{"formula": "HfNiSi2", "sg": "Pmn21, orthorhombic", "case": "-1.5% uniaxial strain parallel to [100]", "xc": "MACE-MPA-0 (machine-learned potential)", "V/N [Å3/atom]": 14.0}